Calculated properties

Within LDA, MgYAu2Cd2 (P-3m1, no. 164) (+1.5% biaxial strain in the (0001) plane) is found to have a volume of 20.0 Å³ per atom.